{"compound": "beta-Ga2O3", "space_group": "C2/m", "system": "Sn on Ga's site next to a vacancy of O, charge +1, on the O site with 3 Ga at 1.84 to 1.94 Å and the Ga site with 4 O at 1.84 to 1.87 Å, atom: O with 2 Ga at 1.84 to 1.94 Å and 1 Sn at 2.05 Å, 2.0 Å from the defect", "method": "r2SCAN meta-GGA", "ground-state Bader charge of O [e]": -1.29, "change in O Bader charge relative to the perfect crystal [e]": 0.01}
{"compound": "hydroxylated monoclinic HfO2(-111), with 2.3 terminal OH and 2.3 bridging OH per nm²", "system": "surface O atom (bonded to 2 Hf, and to C of the adsorbate; 0.8 Å below the adsorbate-free surface's top heavy atom) beside intact adsorbed CF3COOH, coverage 0.76 per nm²", "method": "r2SCAN on r2SCAN+rVV10 geometries", "remark": "at best metastable, as a reacted form is lower; a bond of the surface opens", "ground-state Bader charge of O [e]": -1.27, "Bader atomic charge q(O) in the core-hole final state, hole charge counted [e]": -0.75}
{"compound": "Si(100)-(2×1), with one NH2 and one H on each dimer, and every NH2 on the same side of the row", "system": "O atom (in CO; bonded to C; accepting an H bond from N) of reacted CO (turned into CH2NO (with NH2 from the slab, on Si)), coverage 0.85 per nm²", "method": "r2SCAN on r2SCAN+rVV10 geometries", "remark": "other products may be lower; less sure, as electrons probably drifted into a level that the hole pulls down", "Bader atomic charge q(O) in the core-hole final state, hole charge counted [e]": -0.71, "Bader electron gain ΔN of the adsorbate in response to core ionization (overestimates the transferred charge)": 0.54}
{"compound": "α-quartz SiO2(10-10) with 7.6 vicinal silanols per nm²", "system": "surface O atom (bonded to 2 Si; 1.6 Å below the surface's top heavy atom; one of 5 alike)", "method": "r2SCAN on r2SCAN+rVV10 geometries", "ground-state Bader charge of O [e]": -1.62, "Bader atomic charge q(O) in the core-hole final state, hole charge counted [e]": -0.89}
{"compound": "adsorbate-free Rh (111) facet", "system": "O atom (bonded to H and C) of intact adsorbed acetic acid, surface coverage 1.01 nm⁻²", "method": "r2SCAN on r2SCAN+rVV10 geometries", "ground-state Bader charge of O [e]": -1.23, "Bader atomic charge q(O) in the core-hole final state, hole charge counted [e]": -0.78, "Bader electron gain ΔN of the adsorbate in response to core ionization (overestimates the transferred charge)": 0.59}
{"compound": "a-InGaZnO4 (6.9 OH/nm²)", "system": "surface O atom (bonded to H, Zn and Ga; donating an H bond to Br; 0.5 Å below the adsorbate-free surface's top heavy atom) beside reacted HBr (split into Br (on Ga) and H (on O)), surface coverage 0.86 nm⁻²", "method": "r2SCAN on r2SCAN+rVV10 geometries", "remark": "one small patch, and a learned potential made the glass; the surface is metastable, as it has a lower form; other products may be lower", "ground-state Bader charge of O [e]": -1.28, "Bader atomic charge q(O) in the core-hole final state, hole charge counted [e]": -0.80}
{"compound": "bixbyite yttria", "system": "Ti substitutional on Y, charge +1, on the Y site with 6 O at 2.28 Å, atom: O with 1 Ti at 2.03 Å and 3 Y at 2.32 to 2.37 Å, 2.0 Å from the defect", "method": "r2SCAN meta-GGA", "ground-state Bader charge of O [e]": -1.39, "change in O Bader charge relative to the perfect crystal [e]": 0.08}
{"compound": "adsorbate-free Ru (0001) facet", "system": "O atom (in CO; bonded to C) of reacted CoCp(CO)2 (split into C6H5CoO (on Ru) and CO (on Ru)), surface coverage 0.99 nm⁻²", "method": "r2SCAN on r2SCAN+rVV10 geometries", "remark": "other products may be lower", "ground-state Bader charge of O [e]": -1.16, "Bader atomic charge q(O) in the core-hole final state, hole charge counted [e]": -0.73, "Bader electron gain ΔN of the adsorbate in response to core ionization (overestimates the transferred charge)": 0.99}
{"compound": "bare α-Al2O3(0001)", "system": "surface O atom (bonded to 3 Al, and to Mo of the adsorbate; 0.2 Å below the adsorbate-free surface's top heavy atom) beside the adsorbed product of the step MoF6 → MoF5* + F*, coverage 0.73 per nm²", "method": "r2SCAN on r2SCAN+rVV10 geometries", "remark": "the product may have lower forms", "ground-state Bader charge of O [e]": -1.43}
{"compound": "clean (100)-oriented TiN surface", "system": "O atom (bonded to O, and to Ti of the surface; one of 2 alike) of intact adsorbed O2, surface coverage 0.86 nm⁻²", "method": "r2SCAN on r2SCAN+rVV10 geometries", "ground-state Bader charge of O [e]": -0.55, "Bader atomic charge q(O) in the core-hole final state, hole charge counted [e]": -0.39, "Bader electron gain ΔN of the adsorbate in response to core ionization (overestimates the transferred charge)": 0.76}
{"compound": "bare Cu(111)", "system": "O atom (in CO; bonded to C) of reacted Fe(CO)5 (split into C4FeO4 (on Cu) and CO (on Cu)), coverage 1.14 per nm²", "method": "r2SCAN on r2SCAN+rVV10 geometries", "remark": "other products may be lower", "ground-state Bader charge of O [e]": -1.06, "Bader atomic charge q(O) in the core-hole final state, hole charge counted [e]": -0.72, "Bader electron gain ΔN of the adsorbate in response to core ionization (overestimates the transferred charge)": 1.01}
{"compound": "bare Mo(110)", "system": "O atom (bonded to 3 Mo of the surface) of the adsorbed product of the step OH* → O* + H* (earlier: OH is adsorbed alone), coverage 0.89 per nm²", "method": "r2SCAN on r2SCAN+rVV10 geometries", "remark": "the product may have lower forms", "ground-state Bader charge of O [e]": -1.11, "Bader atomic charge q(O) in the core-hole final state, hole charge counted [e]": -0.77, "Bader electron gain ΔN of the adsorbate in response to core ionization (overestimates the transferred charge)": 0.65}
{"compound": "cubic Sc2O3", "space_group": "Ia-3", "system": "vacancy of O next to a vacancy of Sc, charge -1, on the Sc site with 6 O at 2.08 to 2.16 Å", "method": "r2SCAN meta-GGA", "avg. Bader charge (2 O sites, 2.3 Å from defect center) [e]": -1.33, "Bader charge on a single Sc atom at 2.7 Å from the defect centre [e]": 2.01, "Bader charge on a single O atom at 2.8 Å from the defect centre [e]": -1.31, "Bader charge on a single O atom at 2.9 Å from the defect centre [e]": -1.30, "avg. Bader charge (2 Sc sites, 3.1 Å from defect center) [e]": 2.03, "Bader charge on a single O atom at 3.2 Å from the defect centre [e]": -1.41}
{"compound": "β-Si3N4(10-10) with 4.5 NH2 and 4.5 NH per nm²", "system": "O atom (bonded to N and Si of the surface; accepting 2 H bonds from N) of reacted atomic O (turned into H2NO (with NH2 from the slab, on Si)), coverage 0.76 per nm²", "method": "r2SCAN on r2SCAN+rVV10 geometries", "remark": "other products may be lower", "ground-state Bader charge of O [e]": -1.03, "Bader atomic charge q(O) in the core-hole final state, hole charge counted [e]": -0.59, "Bader electron gain ΔN of the adsorbate in response to core ionization (overestimates the transferred charge)": 0.55}
{"compound": "cubic ruthenium aluminide", "space_group": "Pm-3m, #221", "system": "one O atom captured by the Al monovacancy, O coordinated by 2 Al and 2 Ru, one Ru displaced from its lattice site onto the Al sublattice", "method": "r2SCAN meta-GGA", "q_Bader(O) [e]": -1.45, "Bader atomic volume of oxygen [Å3]": 11.5}
{"compound": "rutile tin dioxide", "space_group": "P42/mnm, #136", "system": "N substitutional on O adjacent to a F substitutional on O, q = 0", "method": "r2SCAN meta-GGA", "Bader charge on a single O atom at 5.4 Å from the defect centre [e]": -1.29}
{"compound": "monoclinic zirconium dioxide", "system": "Ge substitutional on Zr adjacent to a C substitutional on O, net charge +2, at the O lattice position having 3 Zr atoms 2.05 to 2.16 Å away", "method": "r2SCAN meta-GGA", "Bader charge on a single O atom at 4.2 Å from the defect centre [e]": -1.36, "Bader charge on a single O atom at 5.3 Å from the defect centre [e]": -1.34}
{"compound": "zinc oxide", "system": "H at an interstitial site, charge +1, atom: O with 1 H at 0.97 Å and 3 Zn at 2.05 Å, 1.0 Å from the defect", "method": "r2SCAN meta-GGA", "ground-state Bader charge of O [e]": -1.27, "change in O Bader charge relative to the perfect crystal [e]": 0.00}
{"compound": "TiN(001)–amorphous ZrO2–TiN(001) junction", "system": "O atom (bonded to 2 Zr at 1.99 to 2.16 Å and 1 Ti at 2.03 Å; 2.0 Å into the amorphous ZrO2 from the electrode's outer plane) in a stack", "method": "r2SCAN meta-GGA", "remark": "one small model of the interface; the stack has a lower, rebuilt form", "ground-state Bader charge of O [e]": -1.29, "occupancy gain of the atom carrying the core hole (states within about ±1 eV of E_F)": -0.01}
{"compound": "gaseous dichlorodioxotungsten (WO2Cl2)", "system": "O atom (bonded to W; one of 2 alike), single molecule in vacuum", "method": "r2SCAN on r2SCAN+rVV10 geometries", "ground-state Bader charge of O [e]": -0.81, "Bader atomic charge q(O) in the core-hole final state, hole charge counted [e]": -0.49}
{"compound": "cubic tantalum carbide", "space_group": "Fm-3m, #225", "system": "one O atom captured by the Ta monovacancy, O adjacent to 5 Ta, with C of the host shifted off the regular lattice sites", "method": "r2SCAN meta-GGA", "q_Bader(O) [e]": -1.37, "Bader atomic volume of oxygen [Å3]": 11.3}
{"compound": "rutile titanium dioxide", "space_group": "P42/mnm, #136", "system": "Zn substitutional on Ti, q = 0", "method": "r2SCAN meta-GGA", "avg. Bader charge (5 O sites, 2.0 Å from defect center) [e]": -1.15, "Bader charge on a single Ti atom at 2.9 Å from the defect centre [e]": 2.35, "Bader charge on a single O atom at 2.9 Å from the defect centre [e]": -0.63, "Bader charge on a single Ti atom at 3.1 Å from the defect centre [e]": 2.33, "avg. Bader charge (2 O sites, 3.3 Å from defect center) [e]": -1.18, "avg. Bader charge (2 Ti sites, 3.4 Å from defect center) [e]": 2.34}
{"compound": "cubic germanium", "space_group": "Fd-3m, #227", "system": "interstitial oxygen atom at an extrinsic-type stacking fault lying in the (111) plane, q = 0", "method": "r2SCAN (VASP)", "net Bader charge on O at the most stable site in or next to the fault [e]": -1.2, "minimum O–Ge separation for the most stable site at or adjacent to the fault [angstrom]": 1.788, "oxygen Bader net charge away from the fault (bulk-like site) [e]": -1.2, "d_min(O–Ge) far from the fault [angstrom]": 1.789, "defect relaxation volume away from the fault, in the bulk-like region [Å3]": 13.7}
{"compound": "clean (110)-oriented NiAl surface", "system": "O atom (in Cl3MoO; bonded to Mo, and to Al of the surface) of reacted MoOCl4 (split into Cl3MoO (on Al and Ni) and Cl (on Al and Ni)), surface coverage 1.08 nm⁻²", "method": "r2SCAN on r2SCAN+rVV10 geometries", "remark": "other products may be lower", "ground-state Bader charge of O [e]": -1.12, "Bader atomic charge q(O) in the core-hole final state, hole charge counted [e]": -0.79, "Bader electron gain ΔN of the adsorbate in response to core ionization (overestimates the transferred charge)": 0.86}
{"compound": "W(110)/a-SiO2/W(110) stack with 1.8 extra O atoms per nm²", "system": "O atom (bonded to 1 Si at 1.65 Å and 3 W at 2.17 to 2.25 Å; 1.4 Å outside the electrode's outer plane) in a stack", "method": "r2SCAN meta-GGA", "remark": "one small model of the interface; the stack has a lower, rebuilt form", "ground-state Bader charge of O [e]": -1.49}
{"compound": "HfZrO4", "space_group": "Pc", "system": "Al on Zr's site next to a vacancy of O, polar orthorhombic phase, Hf and Zr in alternate (001) planes, charge -1, on the O site with 2 Hf at 2.12 to 2.24 Å and 2 Zr at 2.15 to 2.26 Å", "method": "r2SCAN meta-GGA", "remark": "the vacancy's electrons may be shared out unevenly", "avg. Bader charge (2 O sites, 2.9 Å from defect center) [e]": -1.35, "Bader charge on a single Hf atom at 3.0 Å from the defect centre [e]": 2.32, "Bader charge on a single O atom at 3.0 Å from the defect centre [e]": -1.41, "Bader charge on a single O atom at 3.1 Å from the defect centre [e]": -1.32, "Bader charge on a single O atom at 3.3 Å from the defect centre [e]": -1.36, "Bader charge on a single O atom at 3.5 Å from the defect centre [e]": -1.31}
{"compound": "tetragonal niobium trialuminide", "space_group": "I4/mmm, #139", "system": "one O atom captured by the Al monovacancy, energetically preferred Al site, 4 Al and 1 Nb in the coordination shell of O", "method": "r2SCAN meta-GGA", "q_Bader(O) [e]": -1.82, "Bader atomic volume of oxygen [Å3]": 12.4}
{"compound": "adsorbate-free W (110) facet", "system": "O atom (bonded to C, and to W of the surface; accepting an H bond from O) of intact adsorbed hexafluoroacetylacetone (enol), surface coverage 0.88 nm⁻²", "method": "r2SCAN on r2SCAN+rVV10 geometries", "ground-state Bader charge of O [e]": -1.13, "Bader atomic charge q(O) in the core-hole final state, hole charge counted [e]": -0.72, "Bader electron gain ΔN of the adsorbate in response to core ionization (overestimates the transferred charge)": 0.66}